Computed values

rock-salt YN; strained cells' levels (r²SCAN, without spin-orbit coupling); deformation potential Ξ of the conduction band: 5.2 eV
In6TeO12 (#148); r2SCAN; max. principal κ_L (300 K, BTE, r2SCAN): 6.22 W/(m K)